DFT results

At the Meep, on r2SCAN level, Sc4AgZn3 (R-3m) shows a dense-line contrast of the mask of 91.4 % and a reticle-induced offset in best focus between two pitches of 10.8 nm. At the Meep, on r2SCAN+rVV10 level, Hf2ZrO (Cc) shows a dense-line contrast of the mask of 95.8 % and a reticle-induced offset in best focus between two pitches of 7.2 nm. At the Meep, on r2SCAN level, Pt3Bi2Se2 (I213) shows a dense-line contrast of the mask of 94.8 % and a reticle-induced offset in best focus between two pitches of 8.3 nm. According to Meep, on r2SCAN, Ta5Nb5Mo2 (C2/m) has a dense-line contrast of the mask of 90.8 % and a reticle-induced offset in best focus between two pitches of 13.2 nm. At the Meep, on r2SCAN+rVV10 level, Ga4BiAs3 (P-43m) shows a dense-line contrast of the mask of 91.7 % and a reticle-induced offset in best focus between two pitches of 12.0 nm. At the Meep, on r2SCAN level, pyrochlore Y2Ir2O7 shows a dense-line contrast of the mask of 99.9 % and a reticle-induced offset in best focus between two pitches of 14.1 nm. According to Meep, on r2SCAN, ZrTi2O (Cmmm) has a dense-line contrast of the mask of 93.1 % and a reticle-induced offset in best focus between two pitches of 14.1 nm. According to Meep, on r2SCAN, NaTl-type LiCd (Fd-3m) has a dense-line contrast of the mask of 96.0 % and a reticle-induced offset in best focus between two pitches of 21.7 nm. At the Meep, on r2SCAN level, FeCo5Al4 (R-3m) shows a dense-line contrast of the mask of 97.2 % and a reticle-induced offset in best focus between two pitches of 5.5 nm. According to Meep, on r2SCAN, LiAg6Cd (C2/m) has a dense-line contrast of the mask of 95.4 % and a reticle-induced offset in best focus between two pitches of 15.4 nm. According to Meep, on r2SCAN, Pd3PtAl3Si (R3) has a dense-line contrast of the mask of 97.1 % and a reticle-induced offset in best focus between two pitches of 5.3 nm. At the Meep, on r2SCAN level, ZrTi3N4 (Cmmm) shows a dense-line contrast of the mask of 98.9 % and a reticle-induced offset in best focus between two pitches of 6.7 nm.